Calculated properties

Q: What does rev-vdW-DF2//r2SCAN+rVV10 give for the reaction 1/2 Cl2(g) → Cl(surface) on germanium (111) surface, fully chlorine-terminated with one Cl per top Ge atom, after adsorbing 6.4 Cl per nm² (1.25 nm² cell) (remark: r2SCAN+rVV10 missed its lab check on metals; a rebuilt layer, which a real surface needn't reach)?
A: The mean reaction energy (from zero up to this coverage) is -1.04 eV and the mean reaction energy (from 4.8 per nm² up to this coverage) is -1.25 eV.